compound	case	theory	remark	Ga 1s XPS binding energy shift (initial-state approximation) referenced to the mean of all Ga sites in the defect-free film [eV]	initial-state Ga 1s core-level shift (CLS) from the same atom's binding energy in the pristine structure [eV]
InGaZnO4 quenched into the amorphous state at 3 K ps⁻¹	Ga atom (with a share of the trapped electrons; neighbours O at 1.87, 1.87 and 1.98 Å; nearest metal In at 2.60 Å; 1.51 Å from the defect) at an O vacancy holding one H (charge -1; as H on metal; the missing O was bonded to 2 In and 1 Ga; nearest metals Ga at 1.5 Å, In at 1.8 Å, In at 2.3 Å, Zn at 3.1 Å and Zn at 3.2 Å)	r2SCAN	not checked against measurements; a learned potential made the glass; it may ionize in a larger cell; metals trap two of the electrons, and in HSE06 such forms are almost never as stable as charge +1; without the cell's charged background, about 0.2 eV higher per unit of positive charge; with the core hole its sign may differ	0.02	0.05